Simulation summary

We ran DD-PBE0 on HSE06 geometries on a magnesium dopant on a zinc site adjacent to a missing zinc atom in ZnO (zinc oxide) (charge +1, spin 3/2, about Cs symmetry, nucleus: Zn with 4 O at 1.94 to 2.01 Å, 2.01 Å from the atom with the most spin, mean of 2 alike) (remark: the isotropic part lacks core polarization) and found that its isotropic ⁶⁷Zn hyperfine coupling a is -6.43 MHz and its axial ⁶⁷Zn hyperfine coupling b (A∥ = a + 2b) is 0.80 MHz.